Computed values

At the r²SCAN+rVV10 level, the etch step (*O)SiF3 + H(g) → *OH + SiF3(g) (H• breaking the last Si-O back bond, from the O side; once the site has reacted with 2 HF) on amorphous SiO2 with 4.1 OH per nm² (at a site with one Si that starts bonded to F at 1.56, F at 1.57, F at 1.57 and O at 1.60 Å, whose 1.60 Å bond breaks, 1.45 nm² cell) (remark: one patch of a glass that a learned potential made; one site of one small amorphous model; the surface is metastable, as it has a lower form) shows a HOMO level of the slab before the etch step (E_vac = 0) of -8.19 eV, a lowest unoccupied level of the slab relative to the vacuum level before reaction of -1.76 eV, a slab HOMO energy vs. vacuum after reaction, with any gas-phase product removed of -7.99 eV and a bottom of the slab's unoccupied states relative to vacuum at the end of the step, with any evolved gas removed of -1.54 eV.